Calculated properties

compound & space group & system & method & remark & result \\
\hline
Al$_{2}$WO$_{6}$ & P$\bar{3}$1m, #162 & - & MGGAC & - & reciprocal of the direction-averaged inverse hole effective mass 0.828 m_e \\
Ni$_{4}$N & Pm$\bar{3}$m, #221 & -2.4% (001) biaxial strain & DFT-HSE06 & doubtful: the cells may be in different spin or electronic states, so their differences needn't come from the stated change & net magnetic moment μ 0.45 Bohr magnetons per atom \\